Relaxed structures from a DFT study of interstitial H near the interface of SiO2 on Si0.5Ge0.5(001) strained to Si

They can include metastable forms and reference structures, such as a clean host or a free molecule. Learned potentials proposed many of the starting structures, and made any amorphous part.

A periodic cell (Ge88H13O138Si178, charge +1), relaxed in HSE06:
417
Lattice="10.8886 10.8886 0 -10.8886 10.8886 0 0.5626 0.159 30.5215" pbc="T T T"
O 2.862 8.14 0.14
O -8.023 8.157 0.144
O -2.525 2.658 0.266
O -2.504 13.541 0.269
Si 1.715 7.043 0.579
Si -6.955 9.315 0.631
Si 3.947 9.286 0.637
Si -6.479 15.021 0.616
Si 4.39 15.042 0.637
Si 1.697 17.97 0.601
Si 1.306 12.043 0.715
Si -9.566 12.105 0.699
Si -1.448 3.761 0.847
Si -3.414 7.312 0.805
Si -3.6 12.428 0.786
Si 7.28 12.41 0.77
Si -1.437 14.667 0.843
Si -3.374 18.218 0.774
Si -1.744 19.988 0.75
Si -1.768 9.061 0.921
Si 2.822 5.376 1.876
Ge 5.631 8.2 1.95
Si 2.819 16.301 1.886
Si -2.579 5.462 2.022
Ge -5.283 8.227 1.965
Ge 0.173 8.175 1.991
Si 2.813 10.829 2.019
Si -8.079 10.867 2.01
Ge 5.697 13.657 2.037
Si -2.567 16.372 2.016
Ge 0.134 19.113 1.971
Si 8.285 10.809 2.125
Ge 0.14 13.517 2.148
Ge -5.178 13.671 2.055
Ge 0.112 2.611 2.168
Si -2.611 10.845 2.176
Ge -6.684 6.767 3.337
Ge 4.213 6.75 3.317
Si 1.538 4.063 3.384
Si -9.398 9.54 3.431
Ge -6.678 12.267 3.368
Ge 4.206 12.26 3.365
Si 1.554 14.964 3.388
Ge -1.169 17.674 3.441
Si -3.895 4.129 3.472
Ge -1.193 6.77 3.452
Si -4.015 9.541 3.504
Si 1.497 9.529 3.453
Si 6.883 9.538 3.481
Si -3.868 15.034 3.472
Ge 9.624 12.146 3.564
Ge -1.225 12.172 3.575
Si -8.019 8.175 4.763
Si -2.59 8.185 4.815
Si 2.88 8.15 4.762
Si -8.007 13.645 4.801
Si 2.885 13.642 4.799
Ge -5.323 16.311 4.837
Ge 0.185 16.27 4.846
Ge 5.56 16.313 4.84
Si -2.584 19.072 4.802
Si -2.577 2.752 4.856
Ge 0.186 5.375 4.851
Ge 0.157 10.797 4.942
Ge -5.359 10.898 4.881
Ge 5.534 10.883 4.865
Si -2.565 13.651 4.862
Ge 0.151 21.689 4.929
Si -1.229 4.059 6.25
Ge -3.916 6.807 6.238
Ge 1.571 6.793 6.227
Si -6.735 9.51 6.225
Si 4.158 9.504 6.218
Ge -9.34 12.256 6.234
Ge 1.557 12.257 6.24
Si -6.694 14.968 6.236
Si 4.192 14.968 6.238
Ge -3.91 17.699 6.231
Ge 1.572 17.686 6.223
Si -1.277 9.482 6.279
Ge -3.917 12.271 6.254
Ge 6.96 12.265 6.251
Si -1.218 14.955 6.256
Si -1.276 20.37 6.271
Si -2.576 5.397 7.628
Ge -5.318 8.207 7.636
Ge 0.146 8.157 7.64
Ge 5.574 8.204 7.633
Si -8.042 10.848 7.641
Si 2.852 10.841 7.639
Si -2.576 16.289 7.627
Ge 0.144 19.047 7.637
Ge 0.152 2.735 7.663
Si 2.879 5.409 7.657
Si -2.593 10.858 7.657
Si 8.294 10.856 7.65
Ge 0.155 13.623 7.666
Ge -5.304 13.656 7.653
Ge 5.582 13.653 7.653
Si 2.877 16.302 7.655
Ge -1.238 6.763 9.039
Si 1.513 9.514 9.04
Si 6.95 9.537 9.05
Ge -6.703 12.247 9.021
Ge 4.185 12.244 9.022
Ge -1.237 17.654 9.039
Si 1.511 20.403 9.039
Si 1.547 4.068 9.051
Ge 4.205 6.808 9.069
Si -3.939 9.538 9.052
Ge -1.254 12.237 9.075
Ge 9.631 12.236 9.071
Si -3.899 14.974 9.052
Si 1.549 14.959 9.052
Si 6.987 14.971 9.052
Ge 4.204 17.696 9.07
Si -2.592 8.165 10.401
Si 8.296 8.165 10.4
Ge -5.328 10.89 10.45
Ge 5.562 10.889 10.449
Ge 0.155 5.38 10.454
Si 2.847 8.205 10.46
Ge 0.145 10.835 10.47
Si -8.004 13.628 10.45
Si -2.59 13.642 10.48
Si 2.884 13.628 10.451
Si 8.298 13.64 10.479
Ge -5.273 16.302 10.467
Ge 0.155 16.269 10.454
Ge 5.615 16.302 10.467
Si 2.846 19.094 10.459
Ge 0.142 21.724 10.468
Si -1.289 9.481 11.81
Si 9.598 9.482 11.809
Si -6.724 9.576 11.848
Si 4.165 9.576 11.848
Si -1.228 4.069 11.875
Si 4.224 4.072 11.855
Ge -3.88 6.806 11.873
Ge 1.543 6.773 11.858
Ge -9.325 12.233 11.851
Ge 1.564 12.234 11.853
Ge -3.973 12.287 11.887
Ge 6.915 12.287 11.886
Si -1.227 14.958 11.876
Si 4.225 14.96 11.856
Ge -3.88 17.695 11.873
Ge 1.543 17.661 11.858
Ge 0.176 2.721 13.248
Ge 0.067 8.119 13.212
Ge -5.314 8.242 13.19
Ge 5.575 8.242 13.19
Si -2.657 10.799 13.176
Si 8.23 10.799 13.175
Ge 0.066 19.008 13.211
Si -2.542 5.412 13.288
Si 2.922 5.404 13.258
Si -8.019 10.885 13.324
Si 2.87 10.885 13.325
Ge 0.176 13.61 13.25
Si -2.542 16.301 13.288
Si 2.922 16.292 13.258
Ge -5.337 13.684 13.374
Ge 5.551 13.683 13.375
Ge -1.277 12.137 14.503
Ge 9.612 12.136 14.5
Si 1.593 4.06 14.636
Ge 4.264 6.853 14.625
Si 1.463 9.447 14.554
Si 1.594 14.949 14.638
Ge 4.265 17.74 14.625
Si 1.463 20.334 14.552
Si -3.978 9.535 14.655
Si 6.91 9.535 14.655
Si -3.87 15.035 14.733
Si 7.018 15.034 14.732
Ge -1.249 6.781 14.761
Ge -6.723 12.284 14.827
Ge 4.165 12.283 14.83
Ge -1.25 17.671 14.76
Si 0.053 10.723 15.864
Si 0.054 21.612 15.86
Si 2.803 8.171 15.97
Si -2.516 13.546 15.953
Si 8.374 13.546 15.95
Si 2.802 19.059 15.97
Ge 0.251 5.378 16.067
Ge -5.066 5.715 16.116
Ge 5.823 5.718 16.114
Si -2.639 8.236 16.076
Si 8.251 8.238 16.075
Ge 0.251 16.268 16.067
Si 3.01 2.994 16.218
Ge -5.266 10.88 16.168
Ge 5.623 10.878 16.17
Si 3.01 13.882 16.221
O 1.083 0.884 16.578
O 1.08 11.768 16.591
Si -0.81 3.611 17.222
Si -0.81 14.502 17.222
Si 4.233 4.603 17.346
Si 1.831 6.573 17.38
Si -6.905 9.604 17.358
Si 3.985 9.602 17.361
Si -1.457 9.752 17.353
Si 9.434 9.754 17.353
Si -3.571 12.056 17.408
Si 7.319 12.056 17.406
Si 4.233 15.491 17.351
Si 1.831 17.463 17.381
Si 0.8 2.008 17.71
O 2.29 2.66 17.706
Si 0.797 12.898 17.716
O 2.288 13.55 17.709
Ge -3.946 7.183 17.779
Ge 6.943 7.184 17.778
O 3.072 5.637 17.896
O -2.47 10.936 17.896
O 8.419 10.937 17.895
O 3.072 16.526 17.897
H -7.816 10.564 18.037
H 3.073 10.562 18.04
H -1.245 4.018 18.569
O -5.866 14.859 18.619
H -1.243 14.91 18.569
O 5.022 14.863 18.627
O 1.105 7.201 18.692
O -0.895 8.95 18.669
O -4.073 12.905 18.707
O 6.816 12.91 18.702
O 1.105 18.09 18.693
O -0.894 19.839 18.668
Si -5.549 8.56 18.895
Si 5.339 8.556 18.899
O 0.321 1.228 19.042
O 0.317 12.129 19.055
O -3.339 4.481 19.424
Si -0.247 7.669 19.427
Si -4.56 14.296 19.372
Si 6.329 14.295 19.376
O -3.336 15.367 19.414
Si -0.247 18.56 19.428
O -1.286 6.416 19.473
O -1.286 17.306 19.472
Si -2.866 6.029 19.655
O -4.952 9.856 19.731
O 5.933 9.852 19.735
Si -2.865 16.915 19.651
O -6.122 7.541 20.052
O 4.769 7.534 20.056
Si 0.047 1.255 20.627
Si 0.043 12.148 20.639
O 0.175 8.156 20.91
O -5.033 14.003 20.873
O 5.859 13.991 20.875
O 0.175 19.046 20.91
O -1.541 12.091 21.021
O 9.351 12.087 21.006
O 0.686 2.623 21.165
O -3.13 6.333 21.243
Si -5.241 10.42 21.224
Si 5.654 10.413 21.232
O -10.17 10.796 21.237
O 0.712 10.795 21.244
O 0.682 13.511 21.188
O -3.133 17.211 21.238
O -6.23 11.69 21.287
O 4.661 11.68 21.303
O 3.271 2.985 21.523
O 3.273 13.865 21.52
Si -6.307 7.689 21.656
Si 4.588 7.679 21.661
Si -6.162 13.244 21.732
Si 4.73 13.236 21.738
O -3.838 10.902 21.837
O 7.059 10.897 21.835
O 1.603 4.981 21.916
Si 0.056 9.451 21.864
O 1.617 15.87 21.911
Si 0.064 20.342 21.866
O 3.065 7.277 22.018
O 3.059 18.176 22.012
Si 1.793 3.361 22.066
O -5.943 9.218 22.061
O 4.955 9.207 22.067
O -1.524 9.717 22.116
O 9.374 9.723 22.12
Si -2.285 11.142 22.113
Si 8.612 11.147 22.109
Si 1.802 14.251 22.071
O -5.339 6.706 22.487
O 5.551 6.691 22.491
Si -3.85 6.126 22.68
Si -3.843 17.01 22.681
Si 2.346 6.084 22.832
Si 2.345 16.982 22.828
O -3.888 4.571 23.145
O -3.881 15.455 23.153
O 0.786 9.171 23.27
O -5.656 13.425 23.262
O 5.228 13.43 23.268
O 0.802 20.064 23.265
O 1.525 2.832 23.565
O 3.48 5.25 23.628
O -2.149 11.816 23.569
O 8.748 11.84 23.554
O 1.544 13.737 23.578
O 3.493 16.169 23.628
O 1.361 6.71 23.944
O -3.145 6.97 23.875
O 1.342 17.595 23.927
O -3.129 17.861 23.86
Si -4.67 14.397 24.097
Si 6.223 14.398 24.099
H 1.97 3.242 24.31
H 2.007 14.153 24.308
Si 0.682 8.081 24.446
Si 0.689 18.976 24.445
O -0.842 7.762 24.79
O -0.84 18.682 24.789
O -3.668 13.454 24.945
O 7.229 13.461 24.941
Si -2.789 12.104 25.007
Si 8.104 12.103 24.998
Si 3.931 5.113 25.157
Si -2.277 7.219 25.211
O -5.542 15.243 25.168
O 5.357 15.251 25.169
Si 3.953 16.031 25.154
Si -2.277 18.136 25.203
O 7.19 10.822 25.435
O -3.684 10.824 25.489
O 2.76 4.206 25.826
O 4.055 6.566 25.836
O 1.377 8.664 25.769
O 2.77 15.136 25.82
O 4.104 17.479 25.837
O 1.418 19.531 25.756
O -2.136 5.821 26.028
O -1.55 12.346 26.023
O 9.336 12.333 26.019
O -2.129 16.737 26.023
O -2.904 8.368 26.188
O 7.956 8.383 26.163
O 5.442 8.831 26.215
O -5.423 8.859 26.296
Si 6.883 9.568 26.418
H -8.025 10.613 26.41
H 2.832 10.64 26.416
Si -3.97 9.556 26.456
O 0.795 13.587 26.646
O 0.799 2.653 26.676
Si 4.561 7.657 26.915
Si -8.723 9.437 26.941
Si 2.17 9.439 26.931
Si -6.322 7.664 26.952
Si -0.705 2.221 27.141
Si 2.074 3.533 27.122
Si -0.703 13.169 27.107
Si 2.065 14.477 27.107
O -1.485 3.61 27.485
Si -1.878 5.184 27.493
O 3.261 8.4 27.549
O -1.491 14.533 27.475
Si -1.884 16.115 27.491
O -7.629 8.39 27.569
O -7.699 13.486 27.821
O 3.15 13.526 27.825
O 6.902 10.184 27.923
O -5.533 15.03 27.919
O 5.344 15.037 27.944
O 5.42 6.83 28.02
O -3.851 10.147 27.99
O 1.089 20.819 28.046
O 1.658 4.721 28.124
O -5.456 6.832 28.051
O 1.092 9.929 28.072
O 1.636 15.664 28.096
O -0.654 6.028 28.18
O -0.671 16.946 28.198
O -3.24 5.373 28.341
O -0.502 12.1 28.346
O -5.431 12.333 28.268
O 5.378 12.353 28.316
O -3.251 16.269 28.329
O 10.363 12.057 28.366
Si -6.26 13.705 28.513
Si 4.58 13.734 28.543
Si -4.835 16.341 28.592
Si 6.064 16.336 28.613
Si 0.187 10.826 29.033
Si -4.683 11.11 29.023
Si 6.165 11.117 29.016
Si 0.611 5.506 29.059
H -1.867 9.679 29.116
Si 11.03 10.749 29.066
Si 0.602 16.429 29.064
O -1.057 9.789 29.642
O 9.923 9.739 29.696
O 1.433 6.701 29.778
O -5.753 10.201 29.822
O 5.11 10.202 29.838
O 1.434 17.599 29.8
H -3.078 7.307 29.87
H -3.11 18.133 29.87
O -3.581 11.758 30.004
O 7.263 11.783 29.986
O 0.01 4.479 30.133
H 2.454 12.963 30.134
O -6.433 14.015 30.093
O 4.353 14.081 30.111
O 0.015 15.365 30.115
H 2.485 2.269 30.233
O -5.11 16.265 30.194
O 5.805 16.261 30.218
O 0.848 11.14 30.448
O -9.913 11.207 30.367

A periodic cell (Ge88H13O138Si178, net moment 1 μB), relaxed in HSE06:
417
Lattice="10.8886 10.8886 0 -10.8886 10.8886 0 0.5626 0.159 30.5215" pbc="T T T"
Si -3.89 13.044 0.112
O -8.005 8.151 0.162
O 2.848 8.167 0.153
O -2.52 2.671 0.272
O -2.336 13.506 0.262
Si 1.668 7.102 0.597
Si 3.936 9.31 0.638
Si 4.405 15.045 0.632
Si 1.706 17.972 0.595
Si -1.802 9.139 0.748
Si -6.933 9.305 0.652
Si -9.568 12.097 0.7
Si 1.33 12.095 0.713
Si -6.519 15.086 0.655
Si -1.743 19.99 0.748
Si -3.395 7.34 0.781
Si 7.28 12.425 0.768
Si -3.374 18.221 0.778
Si -1.448 3.781 0.854
Si -1.348 14.676 0.864
Si 2.781 5.433 1.895
Ge 5.625 8.211 1.945
Si 2.812 16.286 1.882
Si -2.578 5.492 2.021
Ge -5.265 8.206 1.975
Ge 0.095 8.256 1.965
Si -8.073 10.862 2.006
Si 2.813 10.856 2.023
Ge -5.152 13.683 2.03
Ge 5.71 13.673 2.05
Si -2.545 16.371 2.004
Ge 0.14 19.115 1.965
Si 8.287 10.816 2.118
Ge 0.121 2.624 2.163
Si -2.662 10.787 2.178
Ge 0.153 13.498 2.201
Ge 4.201 6.776 3.324
Ge -6.644 12.255 3.339
Ge 4.204 17.643 3.33
Si 1.543 4.071 3.391
Ge -1.173 6.789 3.442
Si -9.391 9.54 3.432
Si 1.477 9.542 3.432
Ge 4.213 12.271 3.37
Si 1.562 14.96 3.409
Ge -1.162 17.678 3.439
Si -3.877 4.146 3.475
Si -4.001 9.499 3.53
Si 6.884 9.544 3.476
Ge -1.297 12.164 3.538
Si -3.856 15.039 3.455
Ge 9.631 12.154 3.556
Ge 0.182 5.382 4.848
Si -8.014 8.168 4.76
Si -2.579 8.153 4.838
Si 2.866 8.177 4.76
Si -7.979 13.643 4.778
Si 2.893 13.643 4.815
Ge -5.322 16.317 4.817
Ge 5.559 16.309 4.843
Si -2.58 19.077 4.796
Si -2.569 2.757 4.856
Ge 0.124 10.806 4.916
Ge -5.348 10.882 4.874
Ge 5.54 10.89 4.865
Si -2.574 13.654 4.862
Ge 0.187 16.274 4.851
Ge 0.154 21.692 4.923
Ge 1.572 6.798 6.221
Si -6.734 9.51 6.223
Si 4.154 9.515 6.216
Ge -9.323 12.258 6.217
Ge 1.537 12.255 6.227
Ge 6.968 12.269 6.25
Si -6.685 14.972 6.225
Si 4.199 14.967 6.25
Ge -3.911 17.701 6.22
Ge 1.574 17.689 6.226
Si -1.222 4.062 6.252
Ge -3.915 6.788 6.254
Si -1.279 9.482 6.278
Ge -3.924 12.27 6.251
Si -1.221 14.956 6.253
Si -1.273 20.374 6.267
Si -2.575 5.384 7.64
Si 2.883 5.413 7.647
Ge -5.316 8.206 7.635
Ge 0.149 8.16 7.638
Ge 5.573 8.208 7.624
Si -8.042 10.846 7.637
Si 2.842 10.847 7.633
Si 8.299 10.858 7.649
Si -2.579 16.292 7.622
Ge 0.146 19.05 7.637
Ge 0.165 2.734 7.653
Si -2.595 10.86 7.655
Ge 0.153 13.626 7.665
Ge -5.305 13.657 7.65
Ge 5.589 13.651 7.659
Si 2.879 16.304 7.658
Si 1.553 4.07 9.045
Ge -1.238 6.764 9.037
Si 1.514 9.514 9.04
Si 6.95 9.538 9.045
Ge -6.705 12.248 9.018
Ge 4.18 12.245 9.018
Si -3.9 14.975 9.049
Ge -1.24 17.656 9.035
Si 1.511 20.405 9.04
Ge 4.208 6.81 9.063
Si -3.939 9.538 9.052
Ge -1.256 12.239 9.073
Ge 9.641 12.238 9.066
Si 1.548 14.96 9.052
Si 6.991 14.963 9.064
Ge 4.205 17.699 9.072
Si -2.592 8.165 10.4
Si 8.295 8.166 10.398
Ge -5.329 10.891 10.447
Ge 5.559 10.888 10.444
Si -8.003 13.629 10.449
Ge 0.157 5.38 10.45
Si 2.85 8.204 10.458
Ge 0.144 10.836 10.468
Si -2.59 13.643 10.478
Si 2.884 13.629 10.451
Si 8.306 13.634 10.483
Ge -5.274 16.303 10.464
Ge 0.152 16.271 10.452
Ge 5.615 16.301 10.468
Si 2.846 19.095 10.46
Ge 0.143 21.725 10.469
Si -1.289 9.482 11.809
Si 9.598 9.482 11.809
Si -6.725 9.578 11.848
Si 4.166 9.575 11.848
Si -1.224 4.069 11.875
Si 4.225 4.073 11.855
Ge -3.879 6.806 11.873
Ge 1.544 6.772 11.856
Ge -9.324 12.234 11.851
Ge 1.564 12.233 11.852
Ge -3.974 12.288 11.884
Ge 6.916 12.281 11.885
Si -1.229 14.959 11.875
Si 4.224 14.96 11.857
Ge -3.88 17.695 11.871
Ge 1.541 17.662 11.857
Ge 0.068 8.118 13.211
Ge -5.314 8.242 13.189
Ge 5.575 8.241 13.191
Si -2.658 10.799 13.175
Si 8.229 10.795 13.179
Ge 0.175 13.61 13.248
Ge 0.066 19.008 13.212
Ge 0.178 2.721 13.251
Si -2.54 5.411 13.288
Si 2.922 5.404 13.258
Si -8.02 10.885 13.325
Si 2.87 10.884 13.324
Si -2.543 16.301 13.288
Si 2.92 16.293 13.258
Ge -5.337 13.684 13.373
Ge 5.553 13.681 13.373
Ge -1.277 12.136 14.502
Ge 9.612 12.135 14.502
Si 1.594 4.06 14.639
Ge 4.265 6.851 14.627
Si 1.464 9.445 14.553
Si 1.592 14.948 14.637
Ge 4.263 17.741 14.625
Si 1.463 20.335 14.554
Si -3.978 9.534 14.654
Si 6.91 9.531 14.659
Si -3.87 15.034 14.733
Si 7.019 15.033 14.732
Ge -1.249 6.781 14.761
Ge -6.723 12.284 14.828
Ge 4.167 12.282 14.828
Ge -1.251 17.669 14.761
Si 0.054 10.723 15.861
Si 0.052 21.61 15.863
Si 2.803 8.17 15.973
Si -2.515 13.545 15.953
Si 8.373 13.544 15.953
Si 2.802 19.059 15.972
Ge 0.251 5.377 16.069
Ge -5.068 5.716 16.114
Ge 5.823 5.716 16.117
Si -2.639 8.236 16.075
Si 8.249 8.232 16.08
Ge 0.25 16.266 16.069
Si 3.011 2.994 16.221
Ge -5.265 10.88 16.168
Ge 5.622 10.876 16.171
Si 3.009 13.881 16.217
O 1.081 0.878 16.589
O 1.082 11.769 16.584
Si -0.809 3.609 17.224
Si -0.81 14.498 17.224
Si 4.233 4.602 17.35
Si 4.231 15.49 17.347
Si 1.83 6.573 17.382
Si -6.903 9.604 17.36
Si 3.986 9.599 17.365
Si 9.432 9.749 17.354
Si -1.456 9.752 17.352
Si -3.571 12.056 17.408
Si 7.318 12.053 17.407
Si 1.829 17.461 17.382
Si 0.8 2.007 17.717
O 2.29 2.659 17.709
Si 0.8 12.895 17.715
O 2.29 13.548 17.707
Ge -3.948 7.183 17.779
Ge 6.944 7.178 17.785
O 3.072 5.636 17.899
O -2.47 10.935 17.895
O 8.419 10.934 17.896
O 3.071 16.523 17.896
H -7.814 10.565 18.037
H 3.074 10.559 18.043
H -1.243 4.016 18.571
O -5.866 14.86 18.625
H -1.245 14.906 18.571
O 5.021 14.857 18.621
O 1.105 7.2 18.695
O -0.895 8.948 18.666
O -4.075 12.905 18.706
O 6.814 12.904 18.704
O 1.103 18.085 18.695
O -0.895 19.835 18.669
Si -5.55 8.559 18.899
Si 5.34 8.553 18.904
O 0.324 12.118 19.049
O 0.325 1.235 19.054
O -3.339 4.477 19.415
Si -0.249 7.669 19.428
Si -4.563 14.291 19.379
Si 6.327 14.292 19.373
O -3.34 15.363 19.428
Si -0.248 18.556 19.432
O -1.288 6.415 19.468
O -1.288 17.303 19.478
Si -2.867 6.024 19.653
O 5.937 9.848 19.738
O -4.952 9.852 19.738
Si -2.867 16.911 19.664
O -6.129 7.538 20.051
O 4.77 7.531 20.061
Si 0.043 1.255 20.639
Si 0.047 12.142 20.634
O 0.167 8.155 20.911
O -5.041 13.988 20.875
O 5.855 13.993 20.872
O 0.174 19.045 20.913
O -1.539 12.085 21.008
O 9.345 12.082 21.006
O 0.676 2.621 21.187
O -3.129 6.32 21.24
Si -5.235 10.411 21.235
Si 5.65 10.413 21.233
O -10.176 10.793 21.245
O 0.715 10.791 21.243
O 0.687 13.508 21.174
O -6.231 11.676 21.303
O 4.659 11.681 21.291
O -3.13 17.209 21.25
O -7.626 13.857 21.524
O 3.272 13.866 21.52
Si -6.307 7.676 21.658
Si 4.586 7.678 21.667
Si -6.168 13.232 21.741
Si 4.728 13.235 21.736
O -3.832 10.901 21.84
O 7.054 10.897 21.841
O 1.609 4.976 21.923
Si 0.058 9.449 21.871
O 1.608 15.865 21.914
Si 0.058 20.338 21.873
O 3.066 7.27 22.021
O 3.059 18.167 22.015
Si 1.792 3.356 22.08
O -5.931 9.202 22.067
O 4.946 9.21 22.067
O -1.52 9.723 22.124
O 9.366 9.717 22.119
Si -2.279 11.15 22.116
Si 8.607 11.144 22.114
Si 1.798 14.247 22.07
O -5.342 6.681 22.475
O 5.556 6.699 22.498
Si -3.85 6.109 22.679
Si -3.844 17.004 22.694
Si 2.348 6.08 22.843
Si 2.342 16.974 22.834
O -3.885 4.552 23.138
O -3.894 15.447 23.15
O 0.794 9.164 23.269
O -5.67 13.424 23.27
O 5.231 13.418 23.264
O 0.792 20.058 23.272
O 1.531 2.832 23.581
O 3.484 5.25 23.639
O -2.137 11.846 23.558
O 8.751 11.837 23.556
O 1.536 13.719 23.569
O 3.485 16.151 23.626
O 1.358 6.706 23.945
O -3.15 6.955 23.869
O 1.343 17.594 23.933
O -3.128 17.84 23.882
Si -4.678 14.392 24.106
Si 6.224 14.388 24.098
H 1.978 3.241 24.325
H 1.985 14.124 24.315
Si 0.678 8.077 24.452
Si 0.684 18.971 24.456
O -0.852 7.754 24.762
O -0.844 18.671 24.796
O -3.676 13.448 24.945
O 7.228 13.451 24.942
Si -2.785 12.102 25.004
Si 8.111 12.098 25.005
Si 3.932 5.118 25.173
Si -2.284 7.218 25.207
O -5.541 15.244 25.177
O 5.354 15.245 25.16
Si 3.937 16.002 25.155
Si -2.276 18.12 25.226
O -3.682 10.808 25.431
O 7.205 10.812 25.439
O 2.761 4.209 25.837
O 4.059 6.575 25.84
O 1.368 8.653 25.773
O 2.766 15.08 25.803
O 4.058 17.447 25.846
O 1.407 19.534 25.765
O -2.136 5.82 26.024
O 9.345 12.335 26.019
O -1.561 12.356 26.026
O -2.112 16.726 26.049
O -2.921 8.367 26.163
O 7.954 8.372 26.177
O -5.435 8.819 26.198
O 5.441 8.841 26.211
Si -3.997 9.551 26.411
Si 6.884 9.563 26.427
H -8.039 10.625 26.391
H 2.817 10.634 26.383
O 0.798 2.665 26.682
O 0.771 13.589 26.673
Si -6.324 7.659 26.918
Si 4.546 7.678 26.919
Si -8.719 9.447 26.94
Si 2.14 9.458 26.939
Si -0.703 2.227 27.146
Si 2.07 3.548 27.137
Si 2.05 14.468 27.113
Si -0.72 13.139 27.151
O -1.491 3.611 27.485
Si -1.883 5.188 27.493
O 3.25 8.419 27.544
O -1.513 14.515 27.518
Si -1.899 16.098 27.524
O -7.613 8.408 27.552
O -7.715 13.499 27.848
O -3.977 10.166 27.914
O 6.907 10.184 27.93
O 3.136 13.538 27.857
O 5.327 15.05 27.928
O -5.593 15.073 27.942
O -5.45 6.84 28.02
O 5.409 6.864 28.029
O 1.651 4.744 28.126
O 1.081 9.953 28.061
O 1.638 15.702 28.055
O 1.103 20.829 28.056
O -0.663 6.028 28.181
O -3.25 5.36 28.332
O 5.383 12.355 28.279
O -3.282 16.29 28.331
O -0.693 16.925 28.252
O -0.53 12.079 28.367
O 10.366 12.059 28.369
O -5.464 12.363 28.355
Si 4.587 13.735 28.533
Si -6.288 13.74 28.566
Si 6.055 16.345 28.599
Si -4.865 16.37 28.613
Si -4.691 11.096 29.024
Si 6.163 11.131 29.01
Si 0.605 5.528 29.066
Si 11.029 10.749 29.072
Si 0.127 10.77 29.079
Si 0.629 16.447 29.064
H -3.845 14.085 29.569
O 9.92 9.733 29.689
O -0.986 9.76 29.696
O 1.425 6.718 29.788
O -5.748 10.19 29.845
O 5.108 10.224 29.84
O 1.461 17.639 29.767
H -3.135 7.248 29.878
H -3.105 18.142 29.871
O -3.554 11.698 30.019
O 7.255 11.811 29.979
O 0.011 4.492 30.138
O -6.506 14.09 30.135
O 4.422 14.055 30.111
H 2.476 2.236 30.21
O 5.737 5.436 30.215
H 2.494 13.141 30.245
O 0.138 15.392 30.169
O 5.783 16.277 30.202
O -9.937 11.199 30.39
O 0.955 11.218 30.386
